Simulation summary

- AlNbCSi (R3m): SevenNet-l3i5 (machine-learned potential) (remark: doubtful: it relaxed to a cell whose proportions differ from the given one's by over 8%; without LO-TO splitting) top optical phonon 596 cm-1
- ordered Sn<sub>0.25</sub>Si<sub>0.75</sub>O<sub>2</sub> (C2/m): DFT (PBEsol) (remark: without LO-TO splitting) top optical phonon 870 cm-1
- ordered Ba<sub>0.5</sub>Ca<sub>0.5</sub>SnO<sub>3</sub> (P4/mmm): rigid-ion Morse (force field) (remark: without LO-TO splitting) top optical phonon 790 cm-1
- yttrium scandium nitride YSc<sub>2</sub>N<sub>3</sub> (Cmcm), -0.75% uniaxial strain along [010]: PET-OMat-S (machine-learned potential) (remark: without LO-TO splitting) top optical phonon 599 cm-1
- ruthenium palladium nickel silicide RuPdNiSi<sub>6</sub> (I4mm): SevenNet-0 (machine-learned potential) (remark: without LO-TO splitting) top optical phonon 330 cm-1
- MoSeTe, sheet, +3% biaxial strain in its plane: SevenNet-0 (machine-learned potential) (remark: without LO-TO splitting) top optical phonon 265 cm-1
- barium tin nitride BaSnN<sub>3</sub> (Pm-3m), at 3 GPa: PET-MAD-S 1.6 (machine-learned potential) (remark: without LO-TO splitting) top optical phonon 685 cm-1
- WSSe, two-dimensional structure, -1.6% biaxial strain in its plane: Stillinger-Weber (force field) (remark: without LO-TO splitting) top optical phonon 482 cm-1
- lead germanide Pb<sub>5</sub>Ge<sub>11</sub> (P3m1): DFT-LDA (remark: without LO-TO splitting) top optical phonon 256 cm-1
- ordered CdSn<sub>0.5</sub>Ge<sub>0.5</sub>O<sub>3</sub> (R3): MACE-MPA-0+D3(BJ) (machine-learned potential) (remark: without LO-TO splitting) top optical phonon 705 cm-1
- SnSSe (P-3m1): PET-MAD-S 1.6+D3(BJ) (machine-learned potential) (remark: without LO-TO splitting) top optical phonon 338 cm-1
- hexagonal WC, -3% biaxial strain in the (0001) plane: DFT-LDA (remark: without LO-TO splitting) top optical phonon 666 cm-1
- SnSiO4 (Cmmm): SevenNet-l3i5 (machine-learned potential) (remark: without LO-TO splitting) top optical phonon 800 cm-1
- NbW intermetallic (Pm-3m): SevenNet-l3i5 (machine-learned potential) (remark: without LO-TO splitting) top optical phonon 151 cm-1
- NbNF (Cmmm): PET-MAD-S 1.6 (machine-learned potential) (remark: without LO-TO splitting) top optical phonon 788 cm-1
- ordered Ge<sub>0.75</sub>Si<sub>0.25</sub> (R3m), +1.2% biaxial strain in the (11-20) plane: Tersoff (force field) (remark: without LO-TO splitting) top optical phonon 422 cm-1